First-principles data

ZrGe (No. 63)
functional: DFT-PBEsol
volume: 21 Å³/atom

BAs, 2D sheet
functional: r2SCAN+rVV10
ionization energy: 5.1 eV

2H-WSe$_{2}$, +2.4% (0001) biaxial strain
functional: PBE+D3(BJ)
lattice constant a: 3.359 Å
lattice constant c: 12.68 Å
density: 9.162 g/cm³
mean distance to the nearest neighbour: 2.551 Å
shortest distance from Se to its first shell of neighbours: 2.551 Å
longest distance from Se to its first shell of neighbours: 2.551 Å
experiment: unstrained WSe2 (hexagonal, P63/mmc): a = 3.28, c = 12.98 Å, density 9 g/cm³

cubic SrTiO3 (Pm-3m), +4.5% biaxial strain in the (001) plane
functional: DFT-PBE
energy relative to the unstrained cell: 46.97 meV/atom
mean in-plane stress, positive in tension: 12.56 GPa